formula & symmetry & system & theory & remark & directionally averaged hole effective mass (harmonic mean) [m0] \\
\hline
CdAl₄O₇ & C2/c & ε_[100] = -1.2%, uniaxial & rSCAN & doubtful & 1.702 \\
SiGe₅N₈ & Cc & - & DFT-PBEsol & doubtful & 1.483 \\
MgCdSn₂O₆ & R3 & under 5 GPa & DFT (LDA) & - & 1.999 \\
Zn₃SeTe₂ & P3m1 & - & DFT-PBEsol & - & 0.202 \\